Simulation summary

formula & space group & case & theory & remark & result \\
\hline
YIr$_{4}$Ga$_{6}$ & No. 121 & (001) face, 9.2 Å film & MS0 & doubtful: it includes the strain energy of another functional's geometry & surface formation energy 1.8 J/m² \\
Hf$_{2}$Ni$_{4}$ZnIn & - & (10$\bar{1}$0) slab, about 7 Å thick, with Pt for the outermost Ni & HSE06 & - & work function φ 4.4 eV \\
InSbSe & - & Te substituting for Sb (site 2 of 2) in a sheet, 1 in 12 & PBEsol & doubtful & substitution energy 0.5 eV \\
Cu$_{6}$SnO$_{8}$ & No. 225 & neutral V$_\text{O}$, 30-atom cell, from the pure elements & LDA & doubtful: it includes the strain energy of another functional's geometry & defect formation energy 2.7 eV \\
Sn$_{6}$GaGe$_{8}$C$_{3}$ & No. 1 & far pair & r²SCAN & doubtful & energy change ΔE on forming the pair from isolated defects -0.158 eV \\
Fe2Co3Al & P2/m & - & PBEsol+DMFT & - & maximum long-time d-shell magnetic moment in the paramagnetic phase 2.453 μB; instantaneous d-shell moment (maximum over sites) 2.698 μB \\
gamma-TiCu & P4/nmm & - & BEEF-vdW & - & DOS within ~0.4 eV of E$_{F}$ 0.605 states/eV per atom \\
PbTiAlSnO$_{6}$ & No. 6 & - & PBEsol & - & crystal density 6.763 g/cc; mean nearest-neighbor separation 1.933 angstrom; unit-cell edge length a 5.670 angstrom; b lattice parameter 3.695 angstrom; c-axis length 5.928 angstrom; ∠(a, c) of the conventional cell 100.8 deg \\
AuSbTe2 & Cmmm & neutral Sb-on-Te antisite, 32-atom cell & PBEsol & - & DOS within ~0.4 eV of E$_{F}$ 0.477 states/eV per atom \\
La$_{2}$Pt$_{3}$AgSn$_{4}$ & No. 115 & Bi$_\text{Sn}$ (site 2 of 3), 1 in 16 & SevenNet-l3i5 (machine-learned potential) & - & substitution energy 0.6 eV \\
Nb$_{3}$Se$_{4}$ & No. 176 & Rh$_\text{Nb}$, 16.7% Rh & r2SCAN+rVV10 & - & DOS within ~0.4 eV of E$_{F}$ 0.455 states/eV per atom \\
AlP$_{3}$ & No. 166 & (10$\bar{1}$1) face, 10.2 Å film & PBEsol & - & surface formation energy 0.6 J/m² \\
ordered Mg$_{0.75}$Zn$_{0.25}$O & No. 12 & neutral Zn$_\text{i}$, 32-atom cell, from the pure elements & PBEsol & - & defect formation energy 5.2 eV \\
RbGeVCl$_{6}$ & No. 149 & (11$\bar{2}$0) face, 13.0 Å film & HSE06 & - & VBM depth below vacuum 6.7 eV \\
Ti6Ir5 & Cmmm & (010) surface, 6.3 Å film & r²SCAN & - & DOS within ~0.2 eV of E$_{F}$ 0.582 states/eV per atom \\
FeRh$_{2}$Al$_{8}$ & - & (001) slab, about 11 Å thick (on the ordered crystal's own axes), with Si for the outermost Al & HISS & doubtful & work function φ 4.5 eV \\